First-principles data

* Si on C's site near the interface of nitrided SiO2 on 4H-SiC(11-20), 3.8 Å into the 4H-SiC from interface 2, at a site bonded to 4 Si: HISS (remark: one site in one model; the same calculation in HSE06 missed its lab check) effective correlation energy U_eff at charge state +1 0.50 eV